{"formula": "thermal ALD of platinum on Pt(111) with Pt(CH2CHCH2)2 as the precursor, followed by NH3 and then H2", "case": "doses: 10 Pa for 2 s then 100 Pa for 10 s then 100 Pa for 10 s, with 5 s purges", "xc": "a mean-field microkinetic model on r²SCAN+rVV10//rev-vdW-DF2 (worse than guessing on published processes)", "remark": "this model missed its lab check; the precursor already loosens a ligand as it lands; the model has no sink for the precursor's carbon, so any that stays limits growth; unlimited, CVD-like growth from an endless supply of gas, with solid C favoured", "net growth per cycle (GPC) of Pt at 100 °C [atoms/nm²]": 17, "net growth per cycle (GPC) of Pt at 200 °C [atoms/nm²]": 6000}